Simulation summary

Q: What does LDA (VWN) give for cubic ordered Na0.25Li0.75Cl0.75Br0.25 (space group Pm-3m, #221) (remark: doubtful: it includes the strain energy of another functional's geometry)?
A: The ΔH_mix relative to Li4Cl3Br (Pm-3m) and Na4Cl3Br (Pm-3m) is 18.29 meV per atom.